Computed values

- α-cristobalite SiO2(101) surface with 4.9 single silanol groups per nm², band of the O-H stretch of weakly hydrogen-bonded OH bonded to Si (the higher in wavenumber of 2 such; 2 modes per cell) at the reacting site before the step O-H* + Hf(MeCp)2Me(OMe) → O-Hf(MeCp)Me(OMe)* + MeCpH, lateral cell size 1.6 nm²: PBEsol (remark: such values missed their lab check in r2SCAN+rVV10) intensity-weighted mean harmonic frequency 3588 cm^-1